DFT results

When an isolated sheet of ZrSSe is calculated with GGA-PBE, the lattice parameter a is 3.736 Å, the mean nearest-neighbour (NN) spacing is 2.613 Å, the vertical height h between the lowest and highest atoms is 3.026 Å and the average bond length from Se to its 3 closest atoms is 2.709 Å.

When trigonal PbSbAsO6 in P312, No. 149 is calculated with GGA-PBE, the polycrystalline longitudinal sound velocity is 5.066 km s⁻¹, the aggregate shear-wave velocity V_S is 2.708 km s⁻¹ and the elastic-constant Debye temperature T_D is 371.4 K.

When an isolated sheet of rhombohedral TiSn2S3Se3 in R3, No. 146 (1 monolayer) is calculated with DFT-LDA (remark: doubtful: the gap is so narrow that the bands may be crossed or inverted), the calculated band gap is 0.03 eV.

When a neutral O interstitial in monoclinic WCrB8 in C2/m, No. 12 (supercell of 30 atoms) is calculated with GGA-PBEsol, the largest host-atom relaxation distance is 0.526 Å.

When the (110) surface of tetragonal InAlN2 in I-42d, No. 122 (10.0 Å thick film) is calculated with GGA-PBEsol, the mean nearest-neighbour (NN) spacing is 1.922 Å, the separation of the film's two opposite outermost atomic planes is 8.663 Å and the shortest nearest-neighbor distance is 1.798 Å.

We ran PW91 on the (100) surface of monoclinic GeSiN2O in P21, No. 4 (9.6 Å thick film) (remark: doubtful: it includes the strain energy of another functional's geometry) and found that its surface energy γ is 1.67 J/m².

When monoclinic InAlGa2O6 in Cm, No. 8 is calculated with MACE-MPA-0 (machine-learned potential), the E_f is -2.20 eV atom⁻¹.

We ran optB86b-vdW on a (001)-oriented slab of tantalum (thickness t ≈ 10 Å) and found that its density of states within about 0.2 eV of the Fermi energy is 0.852 states/eV per atom.

We ran r2SCAN meta-GGA on the (0001) surface of hexagonal niobium disilicide (8.8 Å thick film) and found that its work function Φ is 3.98 eV. Experiment gives NbSi2 (P6222) a work function of 4.19 eV (298 K).

When a Zn dopant on an Al site (9-fold site) in hexagonal Mn3Ir2Al3 in P-6m2, No. 187 (16.7% Zn-doped) is calculated with GGA-PBEsol, the density of states within about 0.4 eV of the Fermi energy is 0.538 states/eV per atom, the total spin magnetic moment of the cell is 20.3 μ_B and the largest local spin magnetic moment μ_spin is 3.408 μ_B.

We ran DFT-LDA on the (001) surface of cubic niobium carbide (6.7 Å thick film) (remark: doubtful: it includes the strain energy of another functional's geometry) and found that its surface energy γ is 1.89 J/m². As measured, NbC (Fm-3m) has a mean surface energy of 2.35 J/m².

When a neutral Se antisite on the Nb site in a sheet of NbSSe (supercell of 36 atoms) is calculated with GGA-PBEsol (remark: doubtful), the work function Φ is 5.78 eV.